LDA on r²SCAN+rVV10 geometries run on a free-standing (001) film of 6 cation layers cut from tetragonal (P42/nmc) ZrO2, indexed on a 3.6 × 3.6 × 5.2 Å cell, with 4 H2O taken up on each face per 26 Å² cell (remark: the same calculation in r2SCAN+rVV10 missed its lab check; the bare film is only metastable; it may have no barrier to the lower form; only metastable) finished: energy change from the bare film (per H2O taken up, negative if favorable) = -1.383 eV